First-principles data

According to LAK on r2SCAN geometries, an O atom (bonded to 3 Zn; 3.97 Å from the defect) at interstitial H (charge -1; as a hydroxyl; nearest metals Zn at 2.6 Å, Zn at 2.7 Å, Zn at 2.9 Å, Ga at 3.0 Å and In at 3.2 Å) in amorphous oxide with a metal composition of In:Ga:Zn = 1:3:6 (remark: such values missed their lab check; a learned potential made the glass; it may ionize in a larger cell; metals trap two of the electrons, and in HSE06 such forms are almost never as stable as charge +1) has a NQCC C_Q for ¹⁷O of 4.41 MHz.
At the LAK on r2SCAN geometries level, an O atom (bonded to 2 In and 2 Zn; 3.45 Å from the defect) at interstitial H (charge -1; as a hydroxyl; nearest metals Zn at 2.4 Å, Zn at 2.9 Å, In at 2.9 Å, Zn at 2.9 Å and In at 3.0 Å) in amorphous indium-zinc oxide (1:3 In:Zn) (remark: such values missed their lab check; a learned potential made the glass; it may ionize in a larger cell; metals trap two of the electrons, and in HSE06 such forms are almost never as stable as charge +1; includes a lasting rearrangement of the glass) shows a NQCC C_Q for ¹⁷O of -2.46 MHz.
According to HSE06 on r2SCAN geometries, an O atom (bonded to 2 In and 2 Zn at 1.95 to 2.14 Å) in amorphous oxide with a metal composition of In:Ga:Zn = 1:3:2 (no defects, quench #6) (remark: such values missed their lab check; a learned potential made the glass) has a NQCC C_Q for ¹⁷O of 1.12 MHz.
At the HSE06 on r2SCAN geometries level, an O atom (bonded to 1 In and 4 Zn; to 4 Zn without the defect; 3.81 Å from the defect) at an O vacancy holding one H (charge -1; as H on metal; the missing O was bonded to 2 In and 2 Zn; nearest metals Zn at 1.8 Å, In at 2.3 Å, In at 2.4 Å, Zn at 2.7 Å and Zn at 3.6 Å) in amorphous In-Zn oxide (In:Zn = 1:5) (remark: such values missed their lab check; a learned potential made the glass; it may ionize in a larger cell; metals trap two of the electrons, and in HSE06 such forms are almost never as stable as charge +1) shows a NQCC C_Q for ¹⁷O of 2.92 MHz.
According to r2SCAN meta-GGA, an O atom (bonded to 2 In and 1 Zn; 3.92 Å from the defect) at an O vacancy (charge +2; the missing O was bonded to 3 In and 1 Zn; nearest metals In at 2.2 Å, Zn at 2.2 Å, In at 2.5 Å, In at 2.5 Å and Zn at 3.2 Å) in amorphous indium-zinc oxide (1:2 In:Zn) (remark: such values missed their lab check; a learned potential made the glass; includes a lasting rearrangement of the glass) has a NQCC C_Q for ¹⁷O of 4.56 MHz and a quadrupolar asymmetry parameter ηQ of 0.04.
At the r2SCAN meta-GGA level, an O atom (bonded to 2 In and 1 Ga; 2.78 Å from the defect) at interstitial H (charge -1; as H on metal; nearest metals Ga at 1.5 Å, In at 2.7 Å, Ga at 2.8 Å, Ga at 3.5 Å and Ga at 3.6 Å) in amorphous indium-gallium oxide (1:2 In:Ga) (remark: such values missed their lab check; a learned potential made the glass; usually not the lowest form at this charge; includes a lasting rearrangement of the glass) shows a NQCC C_Q for ¹⁷O of 4.35 MHz and a quadrupolar asymmetry parameter ηQ of 0.14.
According to r2SCAN meta-GGA, an O atom (bonded to 2 Ga and 1 Zn at 1.82 to 1.99 Å) in amorphous In-Ga-Zn oxide (In:Ga:Zn = 2:3:1) (defect-free, quenched sample 5) (remark: such values missed their lab check; a learned potential made the glass) has a NQCC C_Q for ¹⁷O of 5.59 MHz and a quadrupolar asymmetry parameter ηQ of 0.36.
At the LAK on r2SCAN geometries level, an O atom (bonded to 1 In, 1 Ga and 1 Zn; 3.33 Å from the defect) at an O vacancy (charge 0; the missing O was bonded to 1 In and 2 Ga; nearest metals Ga at 1.5 Å, Ga at 1.8 Å, In at 2.9 Å, In at 2.9 Å and Zn at 3.2 Å) in amorphous oxide with a metal composition of In:Ga:Zn = 1:2:1 (remark: such values missed their lab check; a learned potential made the glass) shows a NQCC C_Q for ¹⁷O of 4.73 MHz.
At the r2SCAN meta-GGA level, an O atom (bonded to 3 In and 1 Zn at 2.06 to 2.19 Å) in amorphous In-Ga-Zn oxide (In:Ga:Zn = 10:1:1) (defect-free, quenched sample 5) (remark: such values missed their lab check; a learned potential made the glass; the sign means little, as η is near 1) shows a NQCC C_Q for ¹⁷O of -2.55 MHz and a quadrupolar asymmetry parameter ηQ of 0.94.
At the HSE06 on r2SCAN geometries level, an O atom (bonded to 3 In and 1 Zn at 2.02 to 2.18 Å) in amorphous oxide with a metal composition of In:Ga:Zn = 2:1:2 (no defects, quench #7) (remark: such values missed their lab check; a learned potential made the glass) shows a NQCC C_Q for ¹⁷O of 1.93 MHz.
At the LAK on r2SCAN geometries level, an O atom (bonded to 2 Ga and 1 Zn; to 3 Ga and 1 Zn without the defect; 3.80 Å from the defect) at an O vacancy holding two H (charge 0; as two H on metals; the missing O was bonded to 3 Ga; nearest metals Ga at 1.9 Å, Ga at 2.1 Å, Ga at 2.6 Å, Ga at 3.0 Å and Ga at 3.4 Å) in amorphous gallium-zinc oxide (5:1 Ga:Zn) (remark: such values missed their lab check; a learned potential made the glass) shows a NQCC C_Q for ¹⁷O of -2.69 MHz.
At the r2SCAN meta-GGA level, an O atom (bonded to 2 Ga and 1 Zn; 3.10 Å from the defect) at interstitial H (charge +1; as a hydroxyl; nearest metals Ga at 2.3 Å, Ga at 2.3 Å, Zn at 2.4 Å, Ga at 2.7 Å and Zn at 3.0 Å) in amorphous Ga-Zn oxide (Ga:Zn = 1:1) (remark: such values missed their lab check; a learned potential made the glass; includes a lasting rearrangement of the glass; the sign means little, as η is near 1) shows a NQCC C_Q for ¹⁷O of 4.66 MHz and a quadrupolar asymmetry parameter ηQ of 0.96.
According to LAK on r2SCAN geometries, an O atom (bonded to 2 In and 1 Ga; 3.65 Å from the defect) at an O vacancy (charge 0; the missing O was bonded to 2 In and 1 Ga; nearest metals In at 1.6 Å, Ga at 1.7 Å, In at 2.2 Å, In at 3.1 Å and Zn at 3.5 Å) in amorphous oxide with a metal composition of In:Ga:Zn = 3:1:1 (remark: such values missed their lab check; a learned potential made the glass) has a NQCC C_Q for ¹⁷O of 3.29 MHz.
At the r2SCAN meta-GGA level, an O atom (bonded to 2 Ga and 1 Zn; 3.82 Å from the defect) at an O vacancy holding two H (charge +2; as one H on metal and a hydroxyl; the missing O was bonded to 2 Ga and 1 Zn; nearest metals Ga at 1.7 Å, Zn at 2.0 Å, Ga at 2.5 Å, Zn at 2.9 Å and Ga at 3.1 Å) in amorphous gallium-zinc oxide (2:1 Ga:Zn) (remark: such values missed their lab check; a learned potential made the glass; includes a lasting rearrangement of the glass) shows a NQCC C_Q for ¹⁷O of 3.41 MHz and a quadrupolar asymmetry parameter ηQ of 0.31.
According to LAK on r2SCAN geometries, an O atom (bonded to 4 In; to 4 In and 1 Zn without the defect; 3.73 Å from the defect) at interstitial H (charge +1; as a hydroxyl; nearest metals In at 2.6 Å, In at 2.7 Å, In at 2.8 Å, In at 2.9 Å and In at 3.0 Å) in amorphous indium-zinc oxide (2:1 In:Zn) (remark: such values missed their lab check; a learned potential made the glass) has a NQCC C_Q for ¹⁷O of 1.35 MHz.
At the LAK on r2SCAN geometries level, an O atom (bonded to 1 In, 1 Ga and 1 Zn; 3.30 Å from the defect) at an O vacancy with one H 2.1 Å away (charge -1; as H on metal; the missing O was bonded to 2 In, 1 Ga and 1 Zn; the metals nearest to the vacant site are In at 1.3 Å, In at 2.1 Å, Ga at 2.3 Å, Zn at 2.7 Å and Ga at 3.4 Å) in amorphous InGaZnO4 generated with a cooling rate of 3 K/ps (remark: such values missed their lab check; a learned potential made the glass; metals trap two of the electrons, and in HSE06 such forms are almost never as stable as charge +1) shows a NQCC C_Q for ¹⁷O of 4.11 MHz.